DFT results

| Crystal | Space group | System | Method | Remark | Result | measured |
|---|---|---|---|---|---|---|
| GaAuHf | Pnma | - | DFT (r2SCAN) | - | cell volume per atom 17.6 Å³ per atom | - |
| BaMnNb4O8 | P4/m | - | DFT (r2SCAN) | - | bulk modulus B 188 GPa | - |
| Fe5Si3 | Pbam | (010)-oriented surface | DFT (r2SCAN) | - | surface energy γ 1.79 J m-2 | - |
| Be2GeON2 | P-4m2 | - | PET-MAD, harmonic, on a structure that the potential relaxed and DFT didn't | - | lowest Γ-point optical phonon frequency from a machine-learned potential (negative if imaginary) 30 1/cm; highest zone-centre mode wavenumber from an ML force field neglecting LO/TO splitting 963 1/cm; MLIP-predicted frequency of the softest cell-doubling mode (negative for an unstable mode) 15 1/cm; largest imaginary phonon frequency from a machine-learning potential (given as negative, 0 if none) 0 1/cm; highest phonon frequency from a machine-learned interatomic potential 1000 1/cm; MLIP-predicted mean phonon wavenumber 565 1/cm | - |
| SnInSiN3 | Cc | - | r2SCAN+rVV10 | - | calculated density 6.62 g/cc; decomposition energy ΔE_d (compound minus competing phases) 213 meV/atom; cohesion energy 4.58 eV atom⁻¹ | - |
| BaSn2As2 | P63/mmc | - | G₀W₀@HSE06 with spin-orbit coupling | - | E_inv (G0W0, negative for inverted bands) -0.07 eV; G₀W₀ margin of the topological class 0.07 eV | - |
| Mn2VTe5 | Pbca | - | r2SCAN+rVV10 | the magnetic order is undecided | net spin moment 0.00 μB per atom | - |
| rutile GeO2 | P42/mnm | - | DFT (r2SCAN) | - | rigidity modulus 149 GPa; elastic modulus (E) 373 GPa | shear modulus = 150 GPa (tetragonal, isotropic average), Young's modulus = 378 GPa (tetragonal, isotropic average) |